At the hybrid DFT (HSE06) level, trigonal TaVSiC3 (P3m1) (under uniaxial strain of +0.5% in the [1-100] direction) shows a calculated E_gap of 0.00 eV. At the PET-OMat-S (machine-learned potential) level, tetragonal ZrNiGeAs (P4/nmm) shows a C44 of 86.45 GPa, an isotropic Poisson ratio (VRH) of 0.237, a polycrystalline longitudinal sound velocity of 5.551 km/s, a speed of sound (shear waves, polycrystal) of 3.257 km/s and an elastic Debye temperature θD of 424.2 K.